Relaxed structures from a DFT study of randomly placed W atoms on Al sites in NiAl (Pm-3m); 11.8 per 100 lattice sites, or 24% of the Al sites

They can include metastable forms, forms that only their symmetry keeps from distorting, and reference structures, such as a clean host or a free molecule. Many lattices were held, and may come from another functional. Learned potentials proposed many of the starting structures, and made any amorphous part.

A periodic cell (81 Al, 106 Ni and 25 W atoms), relaxed in PBEsol with the lattice free:
212
Lattice="0.0074 -11.4966 5.7741 2.9125 -5.7715 -11.591 14.4982 2.8671 2.8911" pbc="T T T"
Ni 2.91 -5.795 -11.561
Al 4.42 -7.147 -10.089
Ni 8.741 -5.765 -8.77
Ni 11.608 -5.694 -8.756
Ni 2.997 -8.684 -8.713
Ni 5.923 -8.686 -8.749
Ni 5.842 -5.744 -8.729
Ni 2.919 -5.787 -8.636
Al 4.362 -12.978 -7.266
Al 4.452 -10.114 -7.323
Al 7.315 -10.102 -7.305
W 4.46 -7.271 -7.324
Al 7.313 -7.196 -7.3
Al 10.166 -7.209 -7.3
Al 12.933 -7.179 -7.311
Al 7.237 -4.338 -7.324
Al 10.177 -4.335 -7.348
Al 4.316 -4.227 -7.294
Al 15.949 -4.349 -7.195
Al 12.966 -4.244 -7.19
Ni 2.925 -8.703 -5.972
Ni 14.289 -8.606 -6.037
Ni 3.151 -5.896 -5.97
Ni 5.736 -5.696 -5.991
Ni 8.708 -3.055 -5.994
Ni 5.845 -2.823 -5.968
Ni 5.896 -8.63 -5.856
Ni 14.347 -5.758 -5.853
Ni 8.762 -5.74 -5.919
Ni 2.937 -14.438 -5.84
Ni 5.809 -14.411 -5.837
Ni 5.835 -11.485 -5.805
Ni 8.664 -11.507 -5.779
Ni 11.708 -11.531 -5.783
Ni 3.077 -11.389 -5.823
Ni 11.596 -8.668 -5.839
Ni 8.755 -8.584 -5.821
Ni 11.537 -5.738 -5.82
Ni 11.465 -2.899 -5.789
Ni 14.51 -2.897 -5.725
W 15.878 -7.345 -4.455
Al 4.353 -15.812 -4.373
Al 7.25 -15.824 -4.404
Al 13.118 -12.972 -4.384
Al 4.347 -12.925 -4.412
Al 7.239 -12.939 -4.384
W 10.162 -12.93 -4.388
Al 10.233 -10.06 -4.368
W 4.395 -9.99 -4.367
Al 7.292 -9.978 -4.36
Al 4.386 -7.195 -4.356
Al 10.144 -7.156 -4.374
Al 12.997 -7.178 -4.406
W 7.228 -6.983 -4.361
W 1.567 -4.472 -4.44
Al 15.923 -4.412 -4.391
Al 12.933 -4.343 -4.394
Al 12.969 -1.454 -4.357
W 13.238 -10.043 -4.305
W 15.839 -9.971 -4.307
W 7.203 -4.362 -4.314
Al 10.058 -4.344 -4.337
W 9.945 -1.508 -4.339
W 4.405 -4.315 -4.226
W 15.974 -1.508 -4.159
Ni 8.715 -14.375 -2.979
Ni 11.611 -14.359 -2.966
Ni 2.85 -14.293 -2.974
Ni 5.794 -14.341 -2.972
Ni 2.875 -11.462 -2.996
Ni 5.81 -11.465 -2.955
Ni 8.726 -11.484 -2.965
Ni 14.306 -3.003 -3.027
Ni 2.72 -2.677 -3.027
Ni 14.519 -14.426 -2.873
Ni 11.66 -11.568 -2.92
Ni 2.886 -8.638 -2.872
Ni 5.827 -8.612 -2.86
Ni 11.642 -8.567 -2.902
Ni 8.77 -8.546 -2.944
Ni 11.568 -5.74 -2.889
Ni 14.408 -5.737 -2.944
Ni 11.534 -2.916 -2.908
Ni 14.442 -11.706 -2.782
Ni 8.789 -5.775 -2.771
Ni 14.307 -8.406 -2.738
Ni 2.96 -5.973 -2.729
Ni 5.729 -5.981 -2.682
Ni 8.751 -3.053 -2.677
Ni 6.072 -2.687 -2.71
W 15.885 -10.007 -1.674
W 4.334 -4.222 -1.579
Al 10.137 -12.953 -1.502
W 4.349 -12.89 -1.513
Al 7.303 -12.923 -1.521
Al 1.425 -10.07 -1.459
Al 7.29 -10.033 -1.491
W 10.201 -10.047 -1.512
Al 15.951 -7.087 -1.509
Al 1.487 -4.304 -1.491
W 15.993 -4.191 -1.542
W 4.312 -1.577 -1.487
Al 13.071 -1.488 -1.453
Al 13.019 -13.001 -1.381
Al 15.989 -12.988 -1.408
Al 4.361 -10.09 -1.45
Al 13.048 -10.101 -1.426
Al 1.426 -7.233 -1.422
Al 7.308 -7.248 -1.407
Al 10.197 -7.202 -1.406
Al 12.982 -7.086 -1.361
Al 7.218 -4.426 -1.422
Al 13.039 -4.293 -1.4
Al 10.174 -1.47 -1.439
Al 1.396 -1.435 -1.438
Al 7.402 -1.376 -1.368
Al 4.334 -7.318 -1.322
Al 10.225 -4.36 -1.347
Ni 8.75 -11.398 -0.146
Ni 14.563 -0.084 -0.125
Ni 11.578 -0.025 -0.087
Ni 2.968 -14.183 -0.002
Ni 5.874 -11.554 -0.048
Ni 2.897 -11.506 0.001
Ni 11.505 -11.539 0.004
Ni 14.575 -11.55 -0.001
Ni 2.883 -8.748 0.05
Ni 5.831 -8.706 0.036
Ni 8.76 -8.654 0.005
Ni 11.59 -8.654 0.02
Ni 14.483 -8.582 -0.047
Ni 2.924 -5.772 -0.034
Ni 5.772 -5.808 -0.015
Ni 8.749 -5.813 0.029
Ni 14.498 -5.675 0.004
Ni 5.969 -2.869 0.001
Ni 8.735 -2.946 0.047
Ni 2.897 -0.026 0.004
Ni 5.792 -0.025 -0.015
Ni 8.755 0.077 0.028
Ni 11.619 -5.727 0.093
Ni 14.448 -2.855 0.096
Ni 2.81 -2.84 0.066
Ni 11.611 -2.846 0.091
Al 1.359 -12.901 1.341
Al 4.385 -4.325 1.335
W 7.423 -13.059 1.402
Al 7.294 -10.132 1.437
Al 10.162 -10.079 1.446
Al 13.044 -10.089 1.404
Al 15.929 -10.051 1.373
Al 1.5 -7.261 1.441
Al 4.351 -7.256 1.432
Al 7.255 -7.245 1.421
Al 13.066 -7.171 1.44
Al 1.521 -4.367 1.45
Al 7.265 -4.398 1.415
Al 4.399 -1.465 1.398
W 7.315 -1.414 1.433
Al 10.191 1.48 1.429
Al 4.48 -12.974 1.454
Al 1.403 -10.098 1.457
Al 4.379 -10.139 1.456
Al 10.182 -7.213 1.459
Al 10.15 -4.361 1.472
Al 13.052 -4.26 1.517
Al 10.178 -1.417 1.457
W 13.051 1.256 1.54
W 13.063 -1.312 1.601
Ni 14.425 -11.486 2.834
Ni 14.45 -8.618 2.831
Ni 0.127 -5.793 2.807
Ni 2.96 -5.798 2.836
Ni 5.8 -5.787 2.824
Ni 5.879 -2.915 2.835
Ni 8.63 -2.946 2.843
Ni 5.92 -11.574 2.932
Ni 2.842 -11.531 2.866
Ni 11.551 -11.53 2.86
Ni 2.903 -8.699 2.871
Ni 5.809 -8.673 2.874
Ni 8.702 -8.628 2.89
Ni 11.652 -8.625 2.858
Ni 8.669 -5.827 2.867
Ni 11.648 -5.776 2.887
Ni 14.493 -5.778 2.918
Ni 11.492 -2.927 2.919
Ni 14.594 -2.926 2.948
Ni 8.769 -11.375 2.991
Ni 11.393 0.133 3.068
Ni 14.677 0.063 3.096
Al 1.439 -10.086 4.324
Al 4.344 -10.136 4.303
Al 13.046 -10.096 4.324
W 7.25 -10.029 4.345
Al 10.204 -10.012 4.331
Al 4.327 -7.213 4.307
Al 7.233 -7.186 4.339
Al 10.195 -7.226 4.306
Al 13.075 -7.217 4.328
W 7.243 -4.371 4.337
Al 10.101 -4.396 4.299
W 13.017 -1.421 4.286
Al 13.036 -4.286 4.373
Ni 11.628 -5.819 5.694
Ni 11.702 -8.678 5.781
Ni 14.441 -8.665 5.809
Ni 5.75 -8.605 5.775
Ni 8.722 -8.593 5.771
Ni 14.461 -5.751 5.799
Al 7.251 -10.017 7.18
Al 13.041 -7.2 7.257

A periodic cell (81 Al, 106 Ni and 25 W atoms), relaxed in PBEsol with the lattice free:
212
Lattice="-2.9015 5.7894 -11.6225 2.8723 -11.5929 -5.8109 -14.3877 -2.8908 -0.0281" pbc="T T T"
Al -10.117 -7.265 -16.051
Al -13.034 -7.255 -16.049
Al -7.221 -7.301 -16.046
Al -4.31 -7.241 -15.925
Al -1.428 -4.265 -15.909
W -4.376 -4.29 -15.832
Ni -8.691 -3.034 -14.783
Ni -11.621 -5.855 -14.714
Ni -8.643 -5.797 -14.716
Ni -11.543 -2.766 -14.702
Ni -11.544 -8.653 -14.587
Ni -8.724 -8.629 -14.554
Ni -5.934 -5.918 -14.554
Ni -6.03 -2.795 -14.555
Ni -2.776 -5.843 -14.519
Ni 0.008 -5.77 -14.499
Ni -14.321 -5.712 -14.473
Ni -14.262 -2.834 -14.471
Ni -2.772 -2.725 -14.495
W -4.395 -4.314 -13.305
Al -12.951 -10.12 -13.106
Al -10.138 -10.082 -13.131
Al -7.28 -7.256 -13.073
Al -12.937 -7.192 -13.082
Al -4.387 -7.24 -13.133
W -1.434 -7.234 -13.109
W -10.13 -7.043 -13.095
W -10.133 -4.363 -13.073
Al -7.33 -4.369 -13.11
Al -1.44 -4.296 -13.099
W -9.949 -1.572 -13.083
Al -15.922 -1.433 -13.106
Al -4.445 -1.442 -13.116
Al -1.373 -1.416 -13.05
Al -7.223 1.423 -13.08
Al -4.398 1.424 -13.09
Al -12.877 -1.488 -12.982
W -7.445 -1.474 -13.047
Al -10.03 1.428 -12.994
W -12.719 -4.302 -12.92
Ni -2.958 -5.766 -11.787
Ni -2.959 -2.883 -11.751
Ni -8.679 -8.68 -11.686
Ni -2.896 -8.595 -11.745
Ni -5.777 -5.8 -11.702
Ni -0.019 -5.814 -11.677
Ni -5.841 -2.926 -11.699
Ni -14.569 -2.788 -11.665
Ni -2.958 -0.04 -11.68
Ni -11.508 -8.663 -11.65
Ni -5.752 -8.714 -11.588
Ni -0.09 -8.657 -11.608
Ni -14.395 -5.831 -11.628
Ni -11.409 -0.059 -11.552
Ni -14.453 -0.013 -11.63
Ni -5.818 -0.021 -11.601
Ni -14.455 2.861 -11.637
Ni -11.545 2.879 -11.601
Ni -8.545 2.862 -11.558
Ni -3.021 2.894 -11.634
Ni -8.616 -5.801 -11.472
Ni -8.591 0.098 -11.469
Ni -11.545 -5.963 -11.362
Ni -8.611 -3.026 -11.376
Ni -11.274 -2.686 -11.38
Ni -5.76 2.747 -11.45
Al -4.322 -4.354 -10.261
Al -1.542 -4.404 -10.277
Al -10.067 -10.154 -10.206
Al -7.182 -10.235 -10.211
Al -12.98 -10.121 -10.208
Al -13.014 -7.327 -10.178
Al -10.03 -7.323 -10.152
Al -7.176 -7.278 -10.207
Al -4.296 -7.27 -10.19
Al -1.492 -7.198 -10.214
W -13.009 -4.243 -10.151
W -12.981 -1.531 -10.164
Al -4.32 -1.486 -10.202
Al -1.492 -1.462 -10.203
Al -12.975 1.396 -10.183
Al -15.898 1.474 -10.229
Al -1.588 1.51 -10.243
Al -4.332 4.344 -10.189
W -1.655 -10.106 -10.11
Al -10.149 -4.397 -10.105
Al -7.117 -4.387 -10.144
Al -7.167 -1.46 -10.131
Al -7.177 1.428 -10.056
Al -4.314 1.377 -10.132
Al -10.102 1.48 -10.109
W -4.201 -10.151 -10.04
Al -9.936 -1.348 -10.019
Ni -0.153 -3.071 -8.905
Ni -11.498 -8.761 -8.753
Ni -8.6 -8.76 -8.75
Ni -11.57 -5.909 -8.756
Ni -8.593 -5.826 -8.761
Ni -5.689 -5.822 -8.771
Ni -0.065 -5.83 -8.756
Ni -14.706 -2.68 -8.824
Ni -14.518 0.023 -8.814
Ni -8.633 -11.64 -8.738
Ni -11.522 -11.54 -8.739
Ni -5.82 -8.645 -8.736
Ni -0.054 -8.607 -8.719
Ni -2.9 -5.795 -8.71
Ni -2.862 -2.956 -8.733
Ni -8.586 -2.95 -8.699
Ni -5.684 -2.921 -8.745
Ni -11.418 -2.755 -8.651
Ni -5.681 -0.05 -8.691
Ni -11.526 -0.002 -8.67
Ni -2.896 -0.026 -8.689
Ni -8.671 2.896 -8.698
Ni -5.727 2.875 -8.696
Ni -2.917 2.922 -8.711
Ni -8.597 0.098 -8.612
Ni -2.742 -8.455 -8.544
W -4.21 -10.188 -7.474
Al -13.048 -7.3 -7.366
Al -10.061 -7.27 -7.366
Al -7.101 -4.4 -7.384
W -13.123 -4.328 -7.45
Al -13.122 -1.359 -7.373
Al -10.132 -13.044 -7.281
Al -7.171 -10.187 -7.316
Al -12.951 -10.129 -7.283
W -10.053 -10.148 -7.299
Al 1.392 -10.126 -7.265
Al -7.179 -7.274 -7.325
Al -4.361 -7.239 -7.26
Al -10.137 -4.359 -7.296
Al -4.309 -4.358 -7.295
Al -1.436 -4.374 -7.264
Al -4.235 -1.505 -7.269
W -1.29 -1.467 -7.286
Al -7.138 -1.432 -7.335
Al -1.388 -10.115 -7.214
Al -1.371 -7.164 -7.169
Al -4.323 1.424 -7.231
Al -10.089 1.461 -7.235
Al -7.149 1.464 -7.208
Al -1.524 1.5 -7.208
W -10.029 -1.442 -7.125
Ni -11.621 -5.906 -6.126
Ni -8.577 -5.806 -6.07
Ni -8.444 -2.979 -6.104
Ni -11.786 -2.792 -6.107
Ni -5.736 -11.614 -5.921
Ni -11.504 -11.548 -5.862
Ni -5.747 -8.762 -5.928
Ni -11.44 -8.645 -5.85
Ni -8.714 -8.643 -5.857
Ni -5.81 -2.929 -5.87
Ni -5.696 -0.121 -5.87
Ni -11.644 0.024 -5.893
Ni -8.691 -11.602 -5.846
Ni -2.764 -11.627 -5.806
Ni 2.794 -11.583 -5.836
Ni -2.865 -8.645 -5.84
Ni -5.804 -5.756 -5.849
Ni -2.919 -5.783 -5.816
Ni -2.819 -2.955 -5.819
Ni -8.501 0.047 -5.78
Ni -2.883 0.013 -5.787
Ni -14.42 0.067 -5.809
Ni 0.031 -8.648 -5.72
Ni 0.059 -5.817 -5.74
Ni 0.029 -3.021 -5.681
Ni -14.432 -2.755 -5.73
Ni 0.018 -11.443 -5.628
Al -4.288 -10.172 -4.517
Al -7.218 -7.196 -4.453
W -10.134 -4.327 -4.469
W -10.063 -1.677 -4.486
Al -7.251 -10.171 -4.447
Al -10.084 -10.074 -4.367
Al -4.414 -7.211 -4.42
W -10.078 -6.982 -4.396
W -1.438 -4.42 -4.368
W -12.805 -4.342 -4.43
W -7.407 -4.321 -4.385
Al -4.403 -4.345 -4.433
Al -7.185 -1.489 -4.359
Al -4.278 -1.508 -4.403
Al -12.921 -1.449 -4.356
Al -1.414 -1.449 -4.389
Al -1.503 1.538 -4.352
Al -1.477 -7.256 -4.321
Al -12.849 -7.231 -4.334
Al 1.532 -7.178 -4.322
Ni -2.896 -3.043 -3.05
Ni -5.848 -5.692 -3.025
Ni -14.44 -2.885 -2.969
Ni -0.026 -2.928 -2.965
Ni -8.724 -0.168 -2.95
Ni -2.887 0.097 -3.035
Ni -2.99 -5.802 -2.939
Ni -0.014 -5.803 -2.905
Ni -5.746 -2.919 -2.91
Ni -11.548 -2.931 -2.76
Ni -5.533 -0.236 -2.814
Ni -11.497 -5.777 -2.709
Ni -8.572 -5.794 -2.734
Ni -8.61 -2.925 -2.737
Al -13.07 -4.346 -1.463
W -1.594 -1.462 -1.481
Al -10.056 -4.365 -1.395
Al -10.104 -1.469 -1.438
Al -7.118 -1.483 -1.423
W -4.088 -1.493 -1.373

A periodic cell (81 Al, 106 Ni and 25 W atoms), relaxed in PBEsol with the lattice free:
212
Lattice="0.0014 -5.8913 11.4761 -8.6022 8.8485 5.7428 -11.4627 -8.8407 -2.8724" pbc="T T T"
Al -10.082 -7.404 -1.468
Ni -11.522 -8.824 -0.013
Ni -8.574 -6.047 -0.001
Ni -5.781 -2.993 -0.042
Ni -8.654 -2.9 0.006
Ni -11.547 -6.153 0.115
Ni -14.351 -5.734 0.076
Al -13.066 -7.506 1.385
Al -10.041 -7.471 1.413
Al -7.195 -4.41 1.385
Al -4.313 -4.431 1.4
Al -15.861 -4.33 1.446
Al -12.775 -4.28 1.378
Al -4.348 -1.551 1.429
Al -7.142 -1.491 1.405
Al -9.987 -1.368 1.434
W -1.605 1.485 1.373
W -10.012 -4.521 1.475
Al -1.421 -1.493 1.461
Al -12.915 -1.425 1.451
Ni -8.433 -6.111 2.637
Ni -14.226 -5.682 2.642
Ni -11.67 -6.015 2.659
Ni -5.791 -5.909 2.819
Ni -2.855 -3.025 2.799
Ni -11.387 -2.8 2.847
Ni -8.595 -2.795 2.793
Ni -2.943 -0.175 2.848
Ni -17.198 0.036 2.796
Ni -8.484 0.011 2.812
Ni -8.481 2.783 2.782
Ni -11.55 -11.659 2.94
Ni -11.559 -8.795 2.881
Ni -8.577 -8.797 2.851
Ni -17.239 -2.963 2.92
Ni -14.339 -2.973 2.86
Ni -5.823 -3.008 2.897
Ni -5.675 -0.138 2.893
Ni -14.373 -0.048 2.88
Ni -11.468 0.034 2.892
Ni -5.772 3.118 2.876
W -10.056 -7.158 4.238
W -9.982 -4.541 4.191
Al -7.096 1.413 4.25
Al -4.315 1.49 4.243
Al -12.963 -10.233 4.303
Al -10.062 -10.174 4.297
Al -7.15 -7.38 4.326
W -13.075 -7.22 4.309
W -15.704 -4.596 4.321
W -7.377 -4.505 4.265
Al -12.816 -4.373 4.277
Al -4.374 -4.439 4.287
Al -15.779 -1.563 4.309
Al -4.324 -1.598 4.319
Al -12.886 -1.502 4.288
Al -7.145 -1.485 4.327
Al -1.469 -1.523 4.285
Al -9.985 -1.404 4.3
Al -15.784 1.432 4.271
W -12.951 1.443 4.281
Al -9.971 1.465 4.322
Al -12.865 4.405 4.306
Al -18.582 -1.396 4.36
W -9.94 4.39 4.394
W -7.387 4.449 4.361
Ni -5.805 2.943 5.623
Ni -11.506 -11.689 5.653
Ni -11.501 -8.717 5.68
Ni -5.801 -3.032 5.714
Ni -11.361 -2.906 5.696
Ni -8.615 -2.814 5.747
Ni -14.31 -0.105 5.674
Ni -2.95 -0.101 5.705
Ni -17.163 -0.021 5.723
Ni -11.486 -0.012 5.743
Ni -5.659 0.012 5.731
Ni -11.565 2.839 5.714
Ni -14.343 3.004 5.671
Ni -11.535 5.948 5.747
Ni -14.326 -8.906 5.773
Ni -8.656 -8.764 5.762
Ni -5.78 -5.875 5.766
Ni -17.206 -3 5.821
Ni -14.324 -2.98 5.763
Ni -2.906 -2.976 5.769
Ni -8.53 0.018 5.806
Ni -8.431 2.692 5.834
Ni -8.536 -6.034 5.904
Ni -11.551 -5.846 5.881
Ni -8.463 6.119 5.853
Ni -14.204 -5.68 5.966
W -9.931 4.42 6.963
Al -15.697 -7.351 7.135
Al -9.987 -4.4 7.133
Al -15.663 1.367 7.083
Al -10.058 -10.287 7.192
Al -12.781 -10.232 7.158
Al -12.909 -7.359 7.208
Al -7.142 -7.413 7.237
Al -4.325 -7.361 7.18
Al -10.056 -7.336 7.192
Al -7.175 -4.411 7.179
Al -4.325 -4.408 7.228
Al -1.462 -4.398 7.172
Al -15.74 -1.454 7.171
Al -12.87 -1.484 7.178
Al -7.135 -1.455 7.199
Al -4.33 -1.484 7.177
Al -18.652 -1.445 7.191
W -10.004 -1.437 7.215
Al -12.929 1.466 7.161
Al -10.048 1.498 7.176
W -4.177 1.619 7.154
Al -7.127 4.4 7.226
Al -15.758 -4.338 7.287
Al -12.852 -4.291 7.268
Al -7.005 1.476 7.256
Ni -11.427 -11.995 8.402
Ni -8.69 -11.853 8.565
Ni -14.236 -8.88 8.619
Ni -5.744 -8.915 8.599
Ni -11.416 -8.695 8.635
Ni -8.57 -5.861 8.625
Ni -5.706 -5.888 8.645
Ni -2.932 -5.881 8.632
Ni -5.743 -2.941 8.648
Ni -2.885 -2.939 8.627
Ni -14.282 0.006 8.617
Ni -11.484 0.011 8.618
Ni -5.657 0.016 8.632
Ni -8.625 0.08 8.633
Ni -11.452 3.032 8.574
Ni -8.694 -8.858 8.656
Ni -17.067 -6.011 8.675
Ni -14.305 -5.887 8.67
Ni -11.487 -5.848 8.657
Ni -11.398 -2.954 8.66
Ni -8.602 -2.981 8.654
Ni -17.155 -2.751 8.675
Ni -14.326 -2.85 8.688
Ni -8.595 2.996 8.667
Ni -8.556 5.868 8.656
Ni -5.753 3.06 8.833
Al -7.283 -10.34 10.04
Al -15.677 -7.465 10.032
Al -7.194 -7.423 9.997
Al -4.317 -7.439 9.974
Al -1.492 -4.478 9.995
W -18.618 -4.417 10.03
Al -7.112 -4.416 10.045
W -7.208 -1.411 10.025
Al -4.304 -1.447 10.032
Al -12.928 1.528 10.034
W -10.097 1.513 10.02
Al -10.051 4.46 10.034
W -12.727 -10.354 10.073
W -10.174 -10.396 10.121
Al -12.884 -7.372 10.069
Al -10.001 -7.304 10.052
Al -15.786 -4.364 10.066
W -12.929 -4.396 10.077
Al -10.011 -4.431 10.067
Al -12.872 -1.461 10.067
Al -10.034 -1.468 10.082
Al -15.744 -1.338 10.077
Al -7.158 1.51 10.083
W -4.295 -4.394 10.259
W -7.17 4.451 10.302
Ni -2.732 -2.717 11.316
Ni -5.74 -6.113 11.386
Ni -2.882 -6.113 11.436
Ni -17.067 -6.022 11.411
Ni -8.49 -5.861 11.442
Ni -0.01 -5.865 11.411
Ni -17.2 -2.755 11.426
Ni -8.645 0.052 11.443
Ni -14.294 -8.866 11.474
Ni -14.349 -5.909 11.467
Ni -11.491 -5.861 11.47
Ni -11.475 -2.989 11.527
Ni -8.527 -2.968 11.493
Ni -14.321 -2.881 11.488
Ni -5.84 -2.7 11.454
Ni -14.276 0.015 11.514
Ni -11.515 0.004 11.468
Ni -5.721 0.028 11.46
Ni -8.742 2.89 11.513
Ni -11.519 3.02 11.462
Ni -11.373 -8.643 11.556
W -18.608 -4.453 12.652
W -4.254 -4.382 12.842
Al -15.763 -7.413 12.928
Al -9.967 -4.458 12.897
Al -15.777 -4.396 12.877
Al -12.939 -4.424 12.932
W -6.908 -4.442 12.858
Al -4.25 -1.474 12.891
Al -15.804 -1.429 12.927
Al -7.221 -1.389 12.943
Al -10.154 1.473 12.885
Al -7.167 1.506 12.892
W -12.88 -1.494 12.958
Al -10.017 -1.504 12.971
Ni -11.461 -0.015 14.349
Ni -5.777 0.021 14.338
Ni -8.635 0.138 14.265
Ni -8.72 2.868 14.278
Ni -11.432 -3.049 14.379
Ni -14.382 -2.907 14.363
Al -7.147 1.504 15.747
Al -10.028 1.406 15.787
